crystal & symmetry & case & theory & remark & IP [eV] \\
\hline
FeThAsN & P4/nmm, #129 & (102) facet & r2SCAN & - & 3.91 \\
Zr$_2$SrO$_5$ & Pnma, #62 & (100) facet & r2SCAN & - & 5.20 \\
InGd$_3$O$_6$ & Ia$\bar{3}$, #206 & (111) facet & r2SCAN & - & 5.58 \\
CaCrO4 & I41/a & (213) surface, no spin & r2SCAN & - & 7.78 \\
Sb14Te13Se8 & R-3 & (0001) surface & r2SCAN+rVV10 & - & 5.01 \\
lanthanum formate (La(HCO$_2$)$_3$) & R3m, #160 & (11$\bar{2}$0) facet & r2SCAN & - & 6.99 \\
ZnNdCsTe$_3$ & Cmcm, #63 & (010) facet & r2SCAN & 4f levels left out & 3.12 \\
GaHg$_2$AgS$_4$ & Pmn2$_1$, #31 & (120) facet & r2SCAN+rVV10 & - & 6.00 \\
K2AgBiCl6 & Fm-3m & (311) surface & r2SCAN+rVV10 & - & 5.70 \\
rock-salt tin(II) telluride & - & (100) facet & r2SCAN & - & 4.17 \\
BiHg$_2$Cs & Pnma, #62 & (001) facet & r2SCAN & - & 2.43 \\
In$_4$Ba$_3$O$_9$ & R32, #155 & (01$\bar{1}$2) facet & r2SCAN & - & 4.30 \\
Mn$_2$La$_3$Sb$_3$O$_{14}$ & R$\bar{3}$m, #166 & (01$\bar{1}$2) facet & r2SCAN & - & 3.10 \\
Ag$_3$KTe$_2$ & C2/m, #12 & (001) facet & r2SCAN+rVV10 & - & 2.99 \\
Au3Ga(NO2)4(NO3)16 & P-1 & (1-20) surface & r2SCAN+rVV10 & - & 8.01 \\
Mn3O4 & I41/amd & (001) surface & r2SCAN & - & 4.76 \\
HgZn3Te4 & I-42m & (102) surface & r2SCAN & - & 5.34 \\
V$_3$Si$_2$O$_8$ & P2$_1$/c, #14 & (100) facet & r2SCAN+rVV10 & - & 4.90 \\
Sr$_2$SBr$_2$ & P$\bar{3}$m1, #164 & (0001) facet & r2SCAN+rVV10 & - & 7.45 \\
double perovskite FeCa$_2$SbO$_6$ & - & (10$\bar{1}$) facet & r2SCAN+U & - & 5.97 \\
orthorhombic BaNd2NiO5(0 1 0) surface & Immm, No. 71 & - & r2SCAN+U & 4f levels left out & 5.44 \\
AgCd2InSe4 & I-42m & (102) surface & r2SCAN+rVV10 & - & 5.79 \\